Calculations on Co on Zn's site in ZnInGaO4 in R3m (ordered model, neutral, 3 unpaired electrons) with HSE06 hybrid DFT yield a Co self-force constant along the softest principal axis of 10.8 eV/Å², a middle eigenvalue of the on-site force-constant matrix of Co of 12.5 eV/Å² and a maximum principal value of the onsite force-constant tensor Φii of the cobalt atom of 12.5 eV/Å².